Calculated properties

LAK on r²SCAN geometries predicts that an O atom (of a hydroxyl; neighbours Ga at 1.88 Å (which has 3 O), In at 2.21 Å (6 O); H at 0.964 Å; 0.96 Å from the defect) at an O vacancy holding two H (charge +2; as one H on metal and a hydroxyl; the missing O was bonded to 1 In, 1 Ga and 1 Zn; nearest metals Ga at 1.8 Å, In at 2.1 Å, Zn at 2.6 Å, Ga at 3.1 Å and Zn at 3.8 Å) in InGaZnO$_{4}$ in a low-density amorphous state at 4.75 g/cm³ (remark: such values missed their lab check; a learned potential made the glass; the sign means little, as η is near 1) has a ¹⁷O QCC (C_Q) of -7.31 MHz and an EFG tensor asymmetry of 0.97.